geikielite (MgO3Ti), -4.5% uniaxial strain along [0001], other dimensions held; vdW-DF-cx; energy difference ΔE with respect to the unstrained lattice 17.94 meV per atom; σ_uniaxial (tensile > 0) -12.37 GPa
cubic MgO2, -1% biaxial strain in the (001) plane; DFT (r2SCAN); energy difference ΔE with respect to the unstrained lattice 2.109 meV per atom; average in-plane stress (σxx + σyy)/2 (tensile > 0) -3.224 GPa
scheelite-type O4VY, -3% biaxial strain in the (100) plane; MACE-MPA-0+D3(BJ) (machine-learned potential); energy difference ΔE with respect to the unstrained lattice 13.75 meV per atom; average in-plane stress (σxx + σyy)/2 (tensile > 0) -5.892 GPa
CuZn3Te4 in P-43m, +2% biaxial strain in the (110) plane; MACE-MPA-0 (machine-learned potential); energy difference ΔE with respect to the unstrained lattice 4.986 meV per atom; average in-plane stress (σxx + σyy)/2 (tensile > 0) 1.364 GPa
In2AlBAs4 in Amm2, +2.25% biaxial strain in the (001) plane, other dimensions held; DFT (PBEsol); energy difference ΔE with respect to the unstrained lattice 10.47 meV per atom; average in-plane stress (σxx + σyy)/2 (tensile > 0) 3.126 GPa
roquesite (CuInS2), +3% biaxial strain in the (001) plane; DFT-LDA; energy difference ΔE with respect to the unstrained lattice 7.890 meV per atom; average in-plane stress (σxx + σyy)/2 (tensile > 0) 2.172 GPa
Al2GaN2P in Cm, No. 8, -1.2% biaxial strain in the (100) plane; MS0; energy difference ΔE with respect to the unstrained lattice 3.743 meV per atom; average in-plane stress (σxx + σyy)/2 (tensile > 0) -3.579 GPa
AlCu in Pm-3m, No. 221, +1.6% biaxial strain in the (001) plane; BEEF-vdW (remark: doubtful); energy difference ΔE with respect to the unstrained lattice -5.751 meV per atom
alpha-CaF2, -2.25% uniaxial strain along [111], other dimensions held; DFT-LDA; energy difference ΔE with respect to the unstrained lattice 3.277 meV per atom; σ_uniaxial (tensile > 0) -3.758 GPa
CdGeLi2Se2Te2 in Fmm2, No. 42, -1% biaxial strain in the (010) plane; PET-OMat-S+D3(BJ) (machine-learned potential); energy difference ΔE with respect to the unstrained lattice 0.822 meV per atom; average in-plane stress (σxx + σyy)/2 (tensile > 0) -0.516 GPa
YTlSe2 in P63/mmc, -2% biaxial strain in the (0001) plane; PET-OMat-S (machine-learned potential); energy difference ΔE with respect to the unstrained lattice 5.585 meV per atom; average in-plane stress (σxx + σyy)/2 (tensile > 0) -1.558 GPa
RuTi5 in Cmmm, No. 65, +3% uniaxial strain along [100], other dimensions held; CHGNet 0.3.0 (machine-learned potential) (remark: doubtful: it relaxed to a cell whose proportions differ from the given one's by over 8%); energy difference ΔE with respect to the unstrained lattice 6.212 meV per atom; σ_uniaxial (tensile > 0) 4.054 GPa
BiGaMg2O6 in R3, No. 146, -4.5% biaxial strain in the (10-10) plane; DFT (r2SCAN); energy difference ΔE with respect to the unstrained lattice 43.77 meV per atom; average in-plane stress (σxx + σyy)/2 (tensile > 0) -14.72 GPa
BaNiO2 in Cmcm, No. 63, +1.2% shear strain between [001] and [010]; DFT (r2SCAN); energy difference ΔE with respect to the unstrained lattice 0.165 meV per atom; shear stress 0.276 GPa
ScTlSnBr6 in P312, -0.75% uniaxial strain along [1-100]; DFT (PBEsol); energy difference ΔE with respect to the unstrained lattice 0.065 meV per atom; σ_uniaxial (tensile > 0) -0.080 GPa
AlIrMgTi in F-43m, No. 216, +2.4% biaxial strain in the (001) plane; MACE-MPA-0 (machine-learned potential); energy difference ΔE with respect to the unstrained lattice 7.689 meV per atom; average in-plane stress (σxx + σyy)/2 (tensile > 0) 3.465 GPa
FScSe in C2/m, No. 12, +2.25% biaxial strain in the (001) plane, other dimensions held; MACE-MPA-0+D3(BJ) (machine-learned potential); energy difference ΔE with respect to the unstrained lattice 9.985 meV per atom; average in-plane stress (σxx + σyy)/2 (tensile > 0) 3.711 GPa
AgGaHg2S4 in I-42m, No. 121, +2% biaxial strain in the (001) plane, other dimensions held; DFT-LDA; energy difference ΔE with respect to the unstrained lattice 8.123 meV per atom; average in-plane stress (σxx + σyy)/2 (tensile > 0) 2.760 GPa
HfO8W2 in P-3m1, No. 164, +0.8% biaxial strain in the (0001) plane; rVV10 (remark: doubtful: it relaxed to a cell whose proportions differ from the given one's by over 8%); energy difference ΔE with respect to the unstrained lattice 0.554 meV per atom; average in-plane stress (σxx + σyy)/2 (tensile > 0) 0.670 GPa
ordered SrSe0.8Te0.2 in Immm, No. 71, +3.6% uniaxial strain along [001], other dimensions held; PET-OMat-S (machine-learned potential); energy difference ΔE with respect to the unstrained lattice 8.640 meV per atom; σ_uniaxial (tensile > 0) 2.284 GPa
Br3ClCsInRb2 in Pm, No. 6, +1.6% biaxial strain in the (001) plane; DFT (PBEsol); energy difference ΔE with respect to the unstrained lattice 0.944 meV per atom; average in-plane stress (σxx + σyy)/2 (tensile > 0) 0.240 GPa
SnGe3 in P3m1, -1% uniaxial strain along [11-20]; MACE-MPA-0 (machine-learned potential); energy difference ΔE with respect to the unstrained lattice 0.651 meV per atom; σ_uniaxial (tensile > 0) -0.797 GPa
InGaS3 in Cmc21, -3% uniaxial strain along [100], other dimensions held; MACE-MPA-0+D3(BJ) (machine-learned potential); energy difference ΔE with respect to the unstrained lattice 7.685 meV per atom; σ_uniaxial (tensile > 0) -3.879 GPa
NbOClBr2 in C2, -1.6% uniaxial strain along [100]; rVV10; energy difference ΔE with respect to the unstrained lattice 0.556 meV per atom; σ_uniaxial (tensile > 0) -0.456 GPa